Computed values

At the rVV10 level, Hf3 S2 Se3 Te1 [P3m1] shows a volume of 25.6 Å³/atom.
At the DFT-HSE06 level, Cd4Cu4As3P [I4mm] shows a density of states within about 0.4 eV of the Fermi level of 0.198 states/eV per atom.
According to DFT-r2SCAN, Sr2Ga2Al2TeS7 [Cm] (+1.2% uniaxial strain along [100]) (remark: without LO-TO splitting) has a highest zone-center phonon of 465 cm-1.
At the DFT-PBEsol level, InGa2P2As [I-4m2] shows a formation energy of -0.29 eV/atom.